- tungsten molybdenum selenide (WMoSe4) [Cm, #8], external pressure of 6 GPa: optB88-vdW volume 19.5 Å³ per atom
- sodium thorium bromide (Na2ThBr6) [P-31m, #162]: optB88-vdW volume 33.0 Å³ per atom
- In3BP3As [R3m, #160]: DFT-LDA volume 22.1 Å³ per atom
- LuAl2Si2 [P-3m1], +0.8% biaxial strain in the (0001) plane: r2SCAN meta-GGA volume 19.4 Å³ per atom
- barium strontium copper phosphide (BaSrCu2P2) [P-3m1, #164]: DFT (PBEsol) volume 21.2 Å³ per atom
- cesium scandium selenide (CsScSe2) [R-3m, #166]: r²SCAN-L volume 29.1 Å³ per atom
- Ca2N2S [C2/c, #15], -0.8% [010] uniaxial strain: DFT (PBEsol) volume 16.8 Å³ per atom
- yttrium nickel indium silicide (YNiInSi2) [I-4m2, #119]: mBEEF volume 17.4 Å³ per atom
- Sn3STe3Se2 [P1, #1]: rVV10 volume 29.1 Å³ per atom
- strontium lead hafnium oxide (SrPbHf2O6) [Imm2, #44]: HSE06 hybrid DFT volume 13.8 Å³ per atom
- lithium sulfide (LiS8) [P-1, #2]: r²SCAN+D3(BJ) volume 20.9 Å³ per atom
- MnFe2In [Fm-3m]: DFT-LDA volume 12.2 Å³ per atom